Calculated properties

| crystal | symmetry | method | density of states within about 0.4 eV of the Fermi level [states/eV per atom] |
|---|---|---|---|
| Au₅CuSn₆ | P3̄m1, No. 164 | PBEsol | 0.333 |